Computed values

* cubic perovskite FeO$_3$Sr in Pm$\bar{3}$m, No. 221: r²SCAN+U density of electronic states at ε$_F$ 0.11 per eV per atom
* CaLaSn in P4/nmm: r2SCAN meta-GGA density of electronic states at ε$_F$ 0.40 per eV per atom
* perovskite-type BRh$_3$Tm: r2SCAN meta-GGA density of electronic states at ε$_F$ 0.62 per eV per atom
* Ca$_2$Cu$_2$Si in C2/c, No. 15: r2SCAN meta-GGA density of electronic states at ε$_F$ 0.25 per eV per atom
* La2CoSi2 in C2/m: r2SCAN meta-GGA density of electronic states at ε$_F$ 0.51 per eV per atom
* Al$_4$Ba$_3$Ga$_2$ in C2/m, No. 12: r2SCAN meta-GGA density of electronic states at ε$_F$ 0.52 per eV per atom
* Mn$_2$Pt$_9$Sc in P4/mmm, No. 123: r2SCAN meta-GGA density of electronic states at ε$_F$ 0.76 per eV per atom
* AgAuBaSb$_2$ in P4/nmm, No. 129: r²SCAN+rVV10 density of electronic states at ε$_F$ 0.36 per eV per atom
* Sc$_5$Se$_4$Sn in I4/m, No. 87: r2SCAN meta-GGA density of electronic states at ε$_F$ 0.48 per eV per atom
* SrMgBi2 in I4/mmm: r²SCAN+rVV10 density of electronic states at ε$_F$ 0.20 per eV per atom
* CeRh$_2$Sn$_2$ in P4/nmm, No. 129: r2SCAN meta-GGA density of electronic states at ε$_F$ 0.65 per eV per atom
* C$_2$N$_2$OY$_6$ in C2/m, No. 12: r2SCAN meta-GGA density of electronic states at ε$_F$ 0.28 per eV per atom